Calculated properties

compound	space group	system	method	result	measured
Al8Cd2NiPt	P2/m	(001) in-plane biaxial strain of -0.75%	MACE-MPA-0 (machine-learned potential)	energy relative to the unstrained cell 0.900 meV/atom; mean in-plane stress, positive in tension -1.012 GPa	-
Cd3SSe2	I-4m2	-	GGA-PBE	calculated smallest direct gap 0.726 eV	-
ordered Mg0.5Zn0.5WO4	P2	+1.2% strain applied along the [001] axis	PET-OMAD-S+D3(BJ) (machine-learned potential)	energy relative to the unstrained cell 1.005 meV/atom; uniaxial stress, positive in tension 2.451 GPa	-
Be7HgS6Te2	P3m1	-	SevenNet-0 (machine-learned potential)	elastic constant C44 25.78 GPa; Poisson's ratio (Hill average) 0.313; longitudinal speed of sound in a polycrystal 4.908 km/s; transverse speed of sound in a polycrystal 2.562 km/s; elastic Debye temperature 327.2 K	-
AuCuSnIn	P3m1	-	GGA-PBE	lowest optical phonon at the zone centre (negative if imaginary) 81.59 cm⁻¹	-
Al7Co2Cu3Ru2	P4mm	(001) in-plane biaxial strain of +1.6%	GGA-PBE	lattice constant a 3.015 Å; lattice constant c 20.18 Å; density 6.331 g/cm³; mean distance to the nearest neighbour 2.547 Å; shortest distance from Ru to its first shell of neighbours 2.523 Å; longest distance from Ru to its first shell of neighbours 3.015 Å	-
β-tin Si	I41/amd	-	r²SCAN	lattice constant a 4.815 Å; lattice constant c 2.624 Å; density 3.066 g/cm³; mean distance to the nearest neighbour 2.495 Å	Si (diamond, Fd-3m): density 2.329 g/cm³ (300 K)
AlN	-	sheet	HSE	ionization energy 6.14 eV	-
B6PtRh5	R32	+1% biaxial strain parallel to (0001), zero out-of-plane strain	GGA-PBE	density of states within about 0.4 eV of the Fermi level 0.245 states/eV per atom	-
α-quartz O2Si	-	-	GGA-PBEsol	calculated band gap 5.70 eV	band gap 9.0 eV (quartz, approximate)
ordered Si3.5Ge0.5C3	R3m	P = 4 GPa	rev-vdW-DF2	density of states within about 0.4 eV of the Fermi level 0.125 states/eV per atom	-
GaAlP2	P3m1	-	GGA-PBEsol	bulk modulus 86 GPa	-
AsCuNa	P63/mmc	-	GGA-PBE	volume 21.0 Å³ per atom	-
Ca3TaCAs2	P-6m2	-	GGA-PBEsol	density of states within about 0.2 eV of the Fermi level 0.566 states/eV per atom	-
TiMo3N4	P2/m	-	SevenNet-l3i5 (machine-learned potential)	shear modulus (Hill average) 118.6 GPa; Young's modulus (Hill average) 315.4 GPa; Poisson's ratio (Hill average) 0.330; longitudinal speed of sound in a polycrystal 7.609 km/s; transverse speed of sound in a polycrystal 3.836 km/s; elastic Debye temperature 592.7 K	-
fluorite-type Cl2Sr	Fm-3m	+2% biaxial strain parallel to (001), zero out-of-plane strain	GGA-PBEsol	hole mass (harmonic mean over directions) 1.026 m_e; energy relative to the unstrained cell 6.019 meV/atom; mean in-plane stress, positive in tension 1.709 GPa	-